* Al$_{2}$Y (Fd$\bar{3}$m): r²SCAN, quasi-harmonic to first order mean linear thermal expansion coefficient at room temperature from r2SCAN 10.66 10⁻⁶/K, r²SCAN mean coefficient of linear thermal expansion (CLTE) between 300 and 1000 K 11.4 10⁻⁶/K, thermodynamic Gruneisen parameter γ$_{th}$ at room temperature from the r2SCAN meta-GGA 1.41, isochoric temperature derivative of pressure at room temperature from r2SCAN 2.67 MPa/K
* V$_{2}$Ti$_{2}$AlN$_{3}$(10$\bar{1}$0) surface (P6$_{3}$/mmc): DFT-r2SCAN electron work function 3.5 eV
* MgB12 (Fm-3m): r²SCAN with the gap of HSE06, with independent particles maximum principal long-wavelength index of refraction 3.58, WDD single-effective-oscillator energy E$_{o}$ 3.9 eV
* GaInAg$_{2}$O$_{4}$ (C2/m): DFT-r2SCAN magnetic moment 0.0 Bohr magnetons per atom